Computed values

r2SCAN+rVV10//rev-vdW-DF2 gives the NH2 adsorbate on ruthenium (10-15) with ethylbenzene preadsorbed at an areal density of 1.8 nm⁻² (1.69 nm² cell, PhEt: ethylbenzene) (remark: the same calculation in rev-vdW-DF2 missed its lab check on clean surfaces; the clean surface's cell may differ in width) a change in adsorption energy relative to the clean surface (positive = weaker binding) of 0.22 eV.

r2SCAN+rVV10//rev-vdW-DF2 gives NO adsorbed on C6H6-precovered Mo(110) with 1.7 C6H6 per nm² (in-plane cell area 1.75 nm²) (remark: the same calculation in rev-vdW-DF2 missed its lab check on clean surfaces; the clean surface's cell may differ in width) a change in adsorption energy relative to the clean surface (positive = weaker binding) of -0.17 eV.

rev-vdW-DF2 predicts that RhCl(CO)2 on the (211) surface of rhodium precovered with 11.2 hydrogen atoms per nm² (in-plane cell area 1.07 nm²) (remark: this method missed its lab check on clean surfaces; an adsorbed state may be short-lived; it may split as it lands) has a change in adsorption energy relative to the clean surface (positive = weaker binding) of 0.60 eV.